{"compound": "HoCo2Si2", "space_group": "I4/mmm", "system": "(100) surface, 3.8 Å film", "method": "r2SCAN", "remark": "doubtful", "surface energy [J/m2]": 2.17}
{"compound": "KSrBi", "space_group": "P63/mmc", "system": "(10-10) surface, 5.1 Å film", "method": "MACE-MPA-0 (machine-learned potential)", "surface energy [J/m2]": 0.61}
{"compound": "Mg2Sc2Pd", "space_group": "I4/mmm", "system": "(110) slab, 6.9-Å-thick slab", "method": "PBEsol", "surface energy [J/m2]": 1.09}
{"compound": "ZrTa2NbN4", "space_group": "P4mm", "system": "(110) slab, 11.0-Å-thick slab", "method": "PBEsol", "surface energy [J/m2]": 1.41}
{"compound": "NaAg2Cl3", "space_group": "I4/mmm", "system": "(100) slab, 7.8-Å-thick slab", "method": "HSE06", "surface energy [J/m2]": 0.27}
{"compound": "CaPdPtGe2", "space_group": "I-4m2", "system": "(100) slab, 6.4-Å-thick slab", "method": "SevenNet-0 (machine-learned potential)", "surface energy [J/m2]": 0.68}
{"compound": "Ti3Nb2Ru5", "space_group": "P2/m", "system": "(110) slab, 8.4-Å-thick slab", "method": "PET-OMAD-S (machine-learned potential)", "surface energy [J/m2]": 2.59}
{"compound": "Pd13Ni2", "space_group": "P-1", "system": "(010) slab, 12.6-Å-thick slab", "method": "MACE-MPA-0 (machine-learned potential)", "surface energy [J/m2]": 1.60}
{"compound": "Ti2WCu", "space_group": "P4/mmm", "system": "(110) slab, 6.7-Å-thick slab", "method": "PET-OMAD-S (machine-learned potential)", "surface energy [J/m2]": 2.22}
{"compound": "ordered In0.5GaAl0.5S3", "space_group": "C2/c", "system": "(001) slab, 9.3-Å-thick slab", "method": "SCAN+rVV10", "remark": "doubtful: it includes the strain energy of another functional's geometry", "surface energy [J/m2]": 0.63}
{"compound": "YInSe2", "space_group": "R3m", "system": "(11-20) slab, 8.1-Å-thick slab", "method": "r²SCAN+SOC", "remark": "doubtful: it includes the strain energy of another functional's geometry", "surface energy [J/m2]": 0.54}
{"compound": "AuSn2Bi", "space_group": "R-3m", "system": "(11-20) slab, 8.5-Å-thick slab", "method": "r2SCAN", "surface energy [J/m2]": 0.47}
{"compound": "Sc3Cu", "space_group": "Pnma", "system": "(001) slab, 9.0-Å-thick slab", "method": "PBEsol", "surface energy [J/m2]": 1.67}
{"compound": "YbMn2Ge2", "space_group": "I4/mmm", "system": "(100) slab, 5.8-Å-thick slab", "method": "r2SCAN", "remark": "doubtful: it includes the strain energy of another functional's geometry", "surface energy [J/m2]": 1.50}
{"compound": "ordered In0.5Ga0.5P0.5Sb0.5", "space_group": "P3m1", "system": "(11-20) slab, 4.2-Å-thick slab", "method": "r2SCAN", "remark": "doubtful: it includes the strain energy of another functional's geometry", "surface energy [J/m2]": 0.27}
{"compound": "ZrNi5B2", "space_group": "Immm", "system": "(100) slab, 6.7-Å-thick slab", "method": "r²SCAN+SOC", "remark": "doubtful: it includes the strain energy of another functional's geometry", "surface energy [J/m2]": 2.64}